Calculated properties

At the GGA-PBEsol level, a (10-10) film of Li3LaAs2 (thickness ~11 Å, Ag replacing the outermost Li atoms) shows an EA of 4.6 eV.

At the WC level, the (11-20) face of rhombohedral Pb4SnS4Te (R3m) (8.5 Å thick film) (remark: doubtful: the cells may differ in a second way, such as a distortion that only some of them made, so their differences needn't come from the stated change) shows an EA of 3.3 eV.

At the TASK level, S at the Te position in a sheet of Zr3Se4Te2 (with 25% sulfur) shows an EA of 4.7 eV.

According to PBEsol+SOC, a sheet of monoclinic MnS6F2 (C2/m) (number of layers: 1) (remark: not the ground state) has an EA of 4.1 eV.

At the HSEsol level, a (110) film of Cs2TlMnCl6 (about 8 Å thick, orientation given in the ordered crystal's axes, with fluorine in place of the outermost chlorine) shows an EA of 4.0 eV.

According to GGA-PBEsol, the (010) face of monoclinic Sn3GeSi2 (Cm) (4.2 Å slab, dangling bonds saturated with H) has an EA of 3.2 eV.

According to r2SCAN+D3(BJ)-ATM, the (001) surface of CaZnO2 (Pnma) (5.3 Å film) has an EA of 3.0 eV.

According to r2SCAN+D4, the (010) face of monoclinic InAl2P3 (Cc) (17.8 Å thick film) has an EA of 4.1 eV.

According to GGA-PBEsol, the (100) face of tetragonal CaNiAsN (P4/nmm) (3.7 Å thick film) has an EA of 3.3 eV.

At the r²SCAN level, a (010) film of NiV2Se4 (thickness ~8 Å, Te replacing the outermost Se atoms) (remark: doubtful) shows an EA of 5.0 eV.

According to HSE06, the (001) face of cubic caesium borohydride (F-43m) (3.6 Å thick film) has an EA of 0.9 eV.

At the HSE06 level, the (110) face of cubic Ba2SrSeO6 (Fm-3m) (11.8 Å thick film) shows an EA of 2.4 eV.

At the HSE06 level, the (100) face of tetragonal ordered Hg0.6Zn0.4Te (I-4m2) (8.9 Å thick film) shows an EA of 3.8 eV.

At the EV93 level, the (001) face of orthorhombic ordered Ge0.25Si0.75 (Pmmn) (16.4 Å slab, dangling bonds saturated with H) shows an EA of 3.4 eV.

According to HSE06, a sheet of ordered MoSSe0.5Te0.5 (remark: doubtful) has an EA of 3.7 eV.

At the r²SCAN level, the (11-20) face of rhombohedral ordered Mg0.2Hg0.4Zn0.4Te (R3m) (8.9 Å thick film) shows an EA of 3.8 eV.